Within r2SCAN meta-GGA, the Se–vacancy pair moving on the As sublattice in zinc-blende gallium(III) arsenide (path: the lowest for long-range travel, charge +2) (remark: the pair may not be bound; a rival form or path lies close; this method missed its lab check) is found to have a minimum eigenvalue of ΔP_ij = P_ij(saddle) − ⟨P_ij(ground state)⟩, averaged over orientations, P being the elastic dipole tensor (positive for expansion) of -3.2 eV, an intermediate principal component of the activation elastic dipole, saddle point minus orientation-averaged ground state (positive if it expands the crystal) of 0.4 eV and a largest principal value of the saddle-point elastic dipole tensor relative to the orientationally averaged ground-state dipole tensor (positive for lattice expansion) of 15.6 eV.
a monolayer of GaS atop a polar Ga2S3 monolayer isostructural with α-In2Se3 (1×1 on 1×1 unit cells, mismatch taken up by the polar layer, its dipole directed away from GaS, which is on the side with sixfold coordination) was studied in rev-vdW-DF2 (remark: not checked against measurements; this method probably binds layers somewhat too strongly), where its interlayer binding energy E_b equals 16.68 meV Å⁻².
An ordered monolayer of the amine C6H7N (R-NH2 → RNH2*, R = phenyl) on pristine Ir(111) (surface density 5.24 molecules per nm², 2 in each cell) was studied in rev-vdW-DF2 (remark: this kind of calculation missed its lab check; not every molecule is bonded to the surface), where its molecular layer thickness, taken as the vertical distance from the uncoated surface's top atom to the layer's top atom, H not counted equals 6.3 Å.
Within harmonic transition-state theory on optB88-vdW//rev-vdW-DF2, bond cleavage in HCHO* to yield HCO* and H* on Rh(111) with an acetylacetonate adlayer of 1.9 ligands nm⁻² (1.57 nm² cell, acac: acetylacetonate) (remark: the same calculation in rev-vdW-DF2 missed its lab check on clean surfaces' barriers; any barrier to entering the layer is left out) is found to have a log10(reaction probability per collision from the gas) at 300 °C, site blocking by the layer ignored of 0.0.